DFT results

Formula	Symmetry	Theory	Density of states within about 0.2 eV of the Fermi level [states/eV per atom]	Mean Fermi velocity [10⁵ m/s]	Spin polarisation near the Fermi level [%]	Largest spin moment on one atom [μB]
VAu3	Pm-3m	DFT-LDA	0.955	2.701	35.65	2.393